Simulation summary

119Sn Mössbauer spectroscopy of Y-Mn-Sn compound Y₃Mn₂Sn₇ [#65] was studied in r2SCAN, where its mean isomer shift δ with respect to CaSnO₃ or SnO₂ equals 2.12 mm/s.
Within r2SCAN+rVV10, HgC₄N₂H₄Br₂ [#74] is found to have a bulk modulus divided by modulus of rigidity of 3.22, a longitudinal elastic wave velocity (v_l) of 2.46 km/s, a shear wave velocity of 1.15 km/s, a mean sound speed of 1.30 km/s, a Debye temperature θ_D of 160 K and a κ_L,min of 0.46 W/(m·K).
Ca₂CeH₈ (calcium cerium hydride) [#71] was studied in r2SCAN, where its Ca-site V_zz equals 0.85 ×10²¹ V/m², its quadrupole asymmetry parameter for calcium equals 0.18, its magnitude of C_Q(Ca) equals 0.843 MHz, its highest-frequency Ca NQR line equals 0.180 MHz, its Ce-site V_zz equals 6.67 ×10²¹ V/m² and its quadrupole asymmetry parameter for cerium equals 0.41.
Within r2SCAN, Ba₇Ge₃N₂ [#65] is found to have an abs. cross section per particle volume (small sphere in water, 400–700 nm) of 15 μm²/μm³ and an abs. cross section per particle volume (small sphere in water, 700–1350 nm) of 4.0 μm²/μm³.